Simulation summary

Crystal & Case & Theory & Remark & ⁶⁷Zn NMR quadrupolar coupling parameter C_Q [MHz] & EFG asymmetry parameter η \\
\hline
amorphous In-Zn oxide (In:Zn = 1:3) & Zn atom (bonded to 4 O; 3.07 Å from the defect) at an O vacancy holding one H (charge -1; as H on metal; the missing O was bonded to 1 In and 3 Zn; nearest metals Zn at 1.5 Å, Zn at 1.9 Å, In at 2.2 Å, Zn at 2.7 Å and Zn at 2.9 Å) & r²SCAN & such values missed their lab check; a learned potential made the glass; it may ionize in a larger cell; metals trap two of the electrons, and in HSE06 such forms are almost never as stable as charge +1 & 16.6 & 0.34 \\
amorphous phase of In-Ga-Zn-O with 1:3:6 cation stoichiometry & Zn atom (bonded to 4 O; 2.75 Å from the defect) at an O vacancy (charge +2; the missing O was bonded to 1 Ga and 3 Zn; nearest metals Ga at 2.0 Å, Zn at 2.1 Å, Zn at 2.7 Å, Zn at 2.8 Å and Ga at 3.4 Å) & r²SCAN & such values missed their lab check; a learned potential made the glass & 41.0 & 0.65 \\